| formula | space group | case | theory | remark | shortest C–O bond length at the defect (96-site supercell, single k-point) [Å] | average Si–O bond length (3 bonds of the defect Si, 96-site supercell, single k-point) [Å] |
|---|---|---|---|---|---|---|
| hafnia | Pca2_1 | Si(Hf)-C(O) pair, net charge +2, oxygen site of coordination number 4, defect symmetry C1 | RPBE at r2SCAN's lattice | the structure may be metastable in r2SCAN | 1.459 | 1.683 |